Computed values

Ca₂O₃V (space group Immm), neutral vanadium on the calcium site, 36-atom supercell, elemental reference states by HSE06 -> defect formation energy 1.2 eV
P₂S₄Zr₅ (space group R3̄m), neutral missing zirconium atom (VZr) (site 2 of 3), 33-atom supercell, elemental reference states by HSE06+D3(BJ) (remark: doubtful: it includes the strain energy of another functional's geometry) -> defect formation energy 3.0 eV
GaNi₆W (space group P4/mmm), neutral missing tungsten atom (VW), 32-atom supercell, elemental reference states by PBEsol -> defect formation energy 1.2 eV
Ga8P3As5 (space group R3m), neutral As vacancy (site 1 of 5), 48-atom cell, from the pure elements by HSE06 (remark: doubtful: it includes the strain energy of another functional's geometry) -> defect formation energy 3.8 eV
Cd₅Mg₃Te₈ (space group Pm), neutral missing magnesium atom (VMg) (site 3 of 3), 32-atom supercell, elemental reference states by LDA (remark: doubtful: it includes the strain energy of another functional's geometry) -> defect formation energy 4.1 eV
Al₂C₂V₃W (space group P3m1), neutral vanadium on the aluminum site (next to 6 Al, 3 V and 3 W), 32-atom supercell, elemental reference states by MACE-MPA-0 (machine-learned potential) -> defect formation energy 0.9 eV
Cu₄PdU (space group F4̄3m), neutral missing palladium atom (VPd), 24-atom supercell, elemental reference states by PBEsol -> defect formation energy 3.0 eV
Co₂In₃Zr₃ (space group P31m), neutral missing cobalt atom (VCo), 24-atom supercell, elemental reference states by HSE06 (remark: doubtful: it includes the strain energy of another functional's geometry) -> defect formation energy 0.7 eV